Computed values

With HSE06, we obtain for interstitial H near the interface of Hf0.5Zr0.5O2/SiO2 on Si(001) (3.1 Å into the amorphous Hf0.5Zr0.5O2 from interface 2, the first interface of SiO2 with Hf0.5Zr0.5O2, bonded to 1 O at charge +1, bonded to 2 Hf + 1 Zr at charge -1) (remark: one site in one model; the H stays a proton, with its electrons on the stack's own atoms; this method missed its lab check) an isotropic 91Zr hyperfine parameter at the most spin-polarized atom in charge state 0 of -93.3 MHz.